Simulation summary

* perovskite KTaO₃ with 2 Ta replaced by Nb in a supercell of 8 formula units, stress-free monoclinic Cm structure, one SQS configuration: r²SCAN+rVV10 (remark: not checked against measurements) effective coordination number of Nb 5.7, largest displacement of Nb from its ideal site 0.11 Å, mean bond length of Ta 1.991 Å, shortest bond of Ta 1.948 Å, effective coordination number of Ta 6, largest displacement of Ta from its ideal site 0.05 Å
* P21/c Hf₀.₅Zr₀.₅O₂ with 6.25% of the cations replaced by Sr and 12.5% by Nb, stress-free, Hf₁₃Zr₁₃Nb₄Sr₂O₆₄ SQS supercell, one configuration: r²SCAN+rVV10 effective coordination number of Nb 6.2, mean bond length of Nb 2.031 Å, effective coordination number of Hf 6.6, mean bond length of Hf 2.128 Å, effective coordination number of Zr 6.7, mean bond length of Zr 2.141 Å